DFT results

DFT (PBEsol) predicts that Ca3AgMg2 (P4/mmm, #123) (fixed Ca3AgIn2 cell) has a c-axis resistivity–mean free path product of 12.21 10⁻¹⁶ Ω m².
MACE-MPA-0 (machine-learned potential) predicts that MgFeNi2C (P4/mmm, #123) has a mean atomic volume of 11.1 Å³/atom.